Computed values

r2SCAN+rVV10 run on OH-covered m-HfO2(001) with 7.6 nm⁻² bridge-bonded OH, after one-for-one F-for-OH exchange of 3.8 OH nm⁻², 1.05 nm² cell finished: highest occupied level of the slab (relative to vacuum) = -7.87 eV, lowest unoccupied level of the slab (relative to vacuum) = -3.04 eV